Simulation summary

According to HSE06@PBE, ZnO in F-43m (+1.5% biaxial strain in the (001) plane, other dimensions held) has a calculated smallest valence-to-conduction band gap at the same k-point of 2.350 eV. As measured, unstrained ZnO (zinc blende, F-43m) has a band gap of 3.27 eV.
At the LAK level, KZnAs in P63/mmc (+1.5% uniaxial strain along [0001]) shows a calculated smallest valence-to-conduction band gap at the same k-point of 1.096 eV.
According to LDA, MgLi2In in Fm-3m (on the lattice of MgAg2In) has a density of electronic states g(E) within roughly 0.2 eV on either side of the Fermi level of 0.294 states/eV per atom and a mean Fermi speed of 10.14 10⁵ m/s.
According to PBE+D3(BJ), Al1 B2 N3 in I-4m2, no. 119 ((001) biaxial strain, ε = -0.8%) (remark: doubtful) has a mh* (harmonic average over directions) of 0.795 m_0.